Computed values

In7Ir9S24 in #12 was studied in r²SCAN+rVV10, where its density equals 6.71 g/cm³, its energy above competing phases equals 38 meV/atom and its cohesive energy equals 4.58 eV/atom.
Mo3Tc2Si3 in #69 was studied in r²SCAN, where its density equals 8.51 g/cm³, its energy above competing phases equals 27 meV/atom, its cohesive energy equals 5.83 eV/atom and its states at Fermi level equals 0.74 per eV per atom.
Within r²SCAN, GdFeNi4 in #191 is found to have a density of 9.01 g/cm³, an energy above competing phases of 16 meV/atom, a cohesive energy of 4.80 eV/atom and a states at Fermi level of 0.65 per eV per atom.
Within r²SCAN, KNaLiAs in #164 is found to have a density of 2.36 g/cm³, an energy above competing phases of 33 meV/atom and a cohesive energy of 2.19 eV/atom.
CuAu-ordered InGaP2 in #115 was studied in r²SCAN+rVV10, where its density equals 4.51 g/cm³, its energy above competing phases equals 28 meV/atom and its cohesive energy equals 3.60 eV/atom.
Within r²SCAN, Mo2B in #63 is found to have a density of 9.24 g/cm³, an energy above competing phases of 21 meV/atom, a cohesive energy of 6.15 eV/atom and a states at Fermi level of 0.38 per eV per atom. In the lab, Mo2B (tetragonal, I4/mcm) shows a density of 9.26 g/cm³.
Within r²SCAN, NiAs-type MgTe in P63/mmc is found to have a density of 4.79 g/cm³, an energy above competing phases of 58 meV/atom and a cohesive energy of 2.99 eV/atom. Measurements on MgTe (phase not stated) find a cohesive energy of 2.86 eV per atom (heats of formation). Measurements on MgTe (wurtzite, P63mc) find a density of 3.86 g/cm³ (calculated density).
zinc-blende GeSi was studied in r²SCAN+rVV10, where its density equals 3.95 g/cm³, its energy above competing phases equals 14 meV/atom and its cohesive energy equals 4.43 eV/atom.
Within r²SCAN, CdPb in #109 is found to have a density of 9.38 g/cm³, an energy above competing phases of 91 meV/atom, a cohesive energy of 1.85 eV/atom and a states at Fermi level of 0.38 per eV per atom.
Within r²SCAN, Mg2Ga in #62 is found to have a density of 3.31 g/cm³, an energy above competing phases of 17 meV/atom, a cohesive energy of 2.22 eV/atom and a states at Fermi level of 0.30 per eV per atom. In experiments on Mg2Ga (P-62c), the density is 3.25 g/cm³ (single crystal, X-ray density).
Within r²SCAN, Cs6O in Fd-3m is found to have a density of 1.88 g/cm³, an energy above competing phases of 39 meV/atom, a cohesive energy of 1.47 eV/atom and a states at Fermi level of 0.66 per eV per atom.
Within GGA-PBEsol, LiTi4N4 in #87 is found to have a density of 4.55 g/cm³, an energy above competing phases of 59 meV/atom and a states at Fermi level of 0.36 per eV per atom.
Fe3Se in #59 was studied in r²SCAN, where its density equals 6.49 g/cm³, its energy above competing phases equals 102 meV/atom, its cohesive energy equals 4.23 eV/atom and its states at Fermi level equals 0.52 per eV per atom.
PtBe3Al2 in R3m was studied in r²SCAN, where its density equals 6.72 g/cm³, its energy above competing phases equals 244 meV/atom, its cohesive energy equals 4.29 eV/atom and its states at Fermi level equals 0.21 per eV per atom.
Within r²SCAN+rVV10, ThRhPd2 in P4/mmm (no spin) is found to have a density of 12.77 g/cm³, a cohesive energy of 6.14 eV/atom and a states at Fermi level of 0.37 per eV per atom.
Within r²SCAN+rVV10, Sc2ZrSe3 in P-3m1 is found to have a density of 5.72 g/cm³, an energy above competing phases of 147 meV/atom, a cohesive energy of 5.36 eV/atom and a states at Fermi level of 0.65 per eV per atom.
hexagonal WSi2 was studied in r²SCAN, where its density equals 9.96 g/cm³, its energy above competing phases equals 72 meV/atom and its cohesive energy equals 6.01 eV/atom. As measured, it has a density of 10.12 g/cm³ (CrSi2 type (C40), X-ray density).
Within r²SCAN, Al2HfO5 in #63 is found to have a density of 5.89 g/cm³, an energy above competing phases of 99 meV/atom and a cohesive energy of 6.88 eV/atom.
KMnZrF7 in #12 was studied in r²SCAN+U+rVV10, where its density equals 3.72 g/cm³ and its energy above competing phases equals 8 meV/atom.
Dy2Ge6Se9 in #166 was studied in r²SCAN+rVV10, where its density equals 6.03 g/cm³ and its energy above competing phases equals 97 meV/atom.
Within r²SCAN+rVV10, MgZn2S3 in #119 is found to have a density of 3.41 g/cm³, an energy above competing phases of 32 meV/atom and a cohesive energy of 3.59 eV/atom.
Within r²SCAN+rVV10, LaBiTe in #129 is found to have a density of 8.07 g/cm³, an energy above competing phases of -90 meV/atom, a cohesive energy of 4.50 eV/atom and a states at Fermi level of 0.14 per eV per atom.
Within r²SCAN, TlAlSiO4 in P63 is found to have a density of 5.10 g/cm³ and a cohesive energy of 5.81 eV/atom.
Within r²SCAN, CaMg2 in #139 is found to have a density of 1.75 g/cm³, a cohesive energy of 1.89 eV/atom and a states at Fermi level of 0.471 per eV per atom.
Within r²SCAN, Sc2AlC in #194 is found to have a density of 3.04 g/cm³, an energy above competing phases of 141 meV/atom, a cohesive energy of 5.34 eV/atom and a states at Fermi level of 0.43 per eV per atom.
delafossite CuInO2 in R-3m was studied in r²SCAN, where its density equals 6.39 g/cm³, its energy above competing phases equals 21 meV/atom and its cohesive energy equals 4.32 eV/atom.
Within r²SCAN, Nb2CuAl5 in #123 is found to have a density of 5.12 g/cm³, an energy above competing phases of 157 meV/atom, a cohesive energy of 4.64 eV/atom and a states at Fermi level of 0.60 per eV per atom.
ZnS in #62 was studied in r²SCAN+D4, where its density equals 3.94 g/cm³ and its energy above competing phases equals 124 meV/atom. In experiments on ZnS (wurtzite, P63mc), the density is 4 g/cm³ (293 to 298 K).
Mg4CrS5 in #12 was studied in r²SCAN, where its density equals 2.96 g/cm³, its energy above competing phases equals 42 meV/atom and its cohesive energy equals 3.98 eV/atom.
Fe2Ga3N5 in Imm2 was studied in r²SCAN, where its density equals 5.73 g/cm³, its energy above competing phases equals 55 meV/atom and its cohesive energy equals 4.58 eV/atom.
Within HSE, CsSn2As3 in P-4m2 is found to have a density of 5.14 g/cm³ and an energy above competing phases of 171 meV/atom.
Within r²SCAN, ScNb3O6 in P6322 is found to have a density of 5.87 g/cm³, an energy above competing phases of -43 meV/atom and a cohesive energy of 6.96 eV/atom.